First-principles data

According to scalar-relativistic r2SCAN, a single gas-phase pair of neutral Se and Sr atoms (lowest-energy state found, with respect to the isolated atoms) (remark: not checked against measurements) has a V(r = 2.2 Å) of -2.427 eV and a V(r = 2.4 Å) of -3.452 eV.